[HSE06 ΔSCF on r²SCAN geometries] low-density a-InGaZnO₄ model with ρ = 5.24 g·cm⁻³, Zn atom (with a share of the trapped electrons; neighbours O at 1.89 and 1.95 Å; nearest metal Zn at 2.56 Å; 1.77 Å from the defect) at an O vacancy holding one H (charge -1; as H on metal; the missing O was bonded to 1 In and 2 Zn; nearest metals In at 1.7 Å, Zn at 1.8 Å, Zn at 1.9 Å, Zn at 2.5 Å and Zn at 3.2 Å) (remark: not checked against measurements; a learned potential made the glass; metals trap two of the electrons, and in HSE06 such forms are almost never as stable as charge +1; without the cell's charged background, about 0.2 eV higher per unit of positive charge): ΔEB(Zn 2p) with respect to the pristine-film Zn average = 0.11 eV